First-principles data

| crystal | symmetry | theory | atomic volume [Å³/atom] |
|---|---|---|---|
| Rb2LaBiTe2S2 | P2/m | r2SCAN+SOC | 35.7 |